Computed values

| Formula | Symmetry | System | Method | Remark | Lowest principal elastic dipole moment at charge 0 (positive sign: defect expands the lattice) [eV] | Second-largest principal component of the elastic dipole tensor for charge state 0 (positive if the defect expands the lattice) [eV] | Elastic dipole tensor, max. principal value (q = 0, > 0 for expansion) [eV] |
|---|---|---|---|---|---|---|---|
| wurtzite AlN | P63mc | S on N's site next to a vacancy of N, in its lowest form at each charge | DD-r2SCAN | not checked against measurements | 12.9 | 13.7 | 27.6 |